Formula & Case & Functional & Remark & Surface density of contacts between the film's Zr and the electrode's B [per nm²] & Minimum distance between Zr in the film and B in the electrode [angstrom] & Interatomic distance averaged over Zr(film)···B(electrode) contacts [angstrom] & Surface density of contacts between the film's Zr and the electrode's Ti [per nm²] & Minimum distance between Zr in the film and Ti in the electrode [angstrom] & Interatomic distance averaged over Zr(film)···Ti(electrode) contacts [angstrom] \\
\hline
ferroelectric Pca2_1 Hf0.5Zr0.5O2(001) film sandwiched between B-terminated TiB2(0001) electrodes under short-circuit conditions & 8 cation planes thick, ordered alloy, AlB2-type TiB2 strained to fit the film, abrupt single-domain model, polarization counted from cubic fluorite, at the interface that the polarization points toward & r2SCAN+rVV10 & not checked against measurements; the film reconstructed here & 16.4 & 2.51 & 2.69 & 2.5 & 3.58 & 3.66 \\